Computed values

Crystal, Space group, Functional, Remark, Result
monoclinic InAl₅PAs₅, "Pm, No. 6", PET-MAD-S 1.6 (machine-learned potential), -, Hill shear modulus 37.57 GPa; Young's modulus (Voigt–Reuss–Hill average) 94.99 GPa; highest zone-center phonon frequency of the computed cell 385.9 cm^-1; enthalpy of mixing ΔH_mix from the Pm end members In₆PAs₅ and Al₆PAs₅ 12.59 meV atom⁻¹; ν (Hill average) 0.264; empirically predicted hardness HV 5.673 GPa
half-Heusler PbAuY, -, PBE, doubtful: it includes the strain energy of another functional's geometry, E_f -0.63 eV/atom